First-principles data

With RPBE ΔSCF on r2SCAN+rVV10 geometries, we obtain for a surface Ta atom (bonded to 5 N, and to N of the adsorbate; 0.6 Å below the adsorbate-free surface's top heavy atom) beside reacted N2O (split into N2 (on Ta) and O (on Ta)) on clean c-TaN(100) with a distorted structure (0.65 nm⁻² coverage) (remark: its lab check passed, but had no case like this; the thin slab distorts; the surface is metastable, as it has a lower form; the slab is probably too thin, so it may be 0.4 eV off; other products may be lower) a ΔBE(Ta 4f7/2) vs. the substrate peak of -0.23 eV.